Simulation summary

NaGd(NH2)4 [C2/c], 155Gd Mössbauer spectrum by r²SCAN -> isomer shift δ at the Gd site referred to a source embedded in SmPd3 0.40 mm/s, quadrupole coupling eQV_zz at the Gd site -2.86 mm/s, principal EFG component Vzz at the Gd site -6.49 ×10²¹ V/m², Gd-site field-gradient asymmetry parameter 0.95
ScIrGa [P-62m] by r²SCAN -> atomic volume 17.0 Å³ per atom